{"formula": "CoRe2Sn3", "sg": "#65", "case": "fixed Mn2CoSn3 cell", "xc": "r²SCAN", "remark": "doubtful: the cells may be in different spin or electronic states, so their differences needn't come from the stated change; without LO-TO splitting", "top optical phonon [cm-1]": 240}
{"formula": "Cl6CsInPb", "sg": "#149", "xc": "GGA-PBEsol", "remark": "without LO-TO splitting", "top optical phonon [cm-1]": 256}
{"formula": "Al2In2P3Sb", "sg": "#160", "xc": "PET-MAD-S 1.6 (machine-learned potential)", "remark": "without LO-TO splitting", "top optical phonon [cm-1]": 436}
{"formula": "BaAl2Si2O8", "sg": "P-3", "xc": "r²SCAN", "remark": "without LO-TO splitting", "top optical phonon [cm-1]": 1181}
{"formula": "Ge2Se8SiSn", "sg": "#81", "xc": "GGA-PBEsol", "remark": "without LO-TO splitting", "top optical phonon [cm-1]": 429}
{"formula": "Ag3FO4S", "sg": "#215", "xc": "SevenNet-l3i5 (machine-learned potential)", "remark": "without LO-TO splitting", "top optical phonon [cm-1]": 951}
{"formula": "MgZrTiO5", "sg": "Cmc21", "case": "at 8 GPa", "xc": "GGA-PBEsol", "remark": "without LO-TO splitting", "top optical phonon [cm-1]": 782}
{"formula": "CoLa2NiRh2", "sg": "#12", "xc": "r²SCAN", "remark": "without LO-TO splitting", "top optical phonon [cm-1]": 233}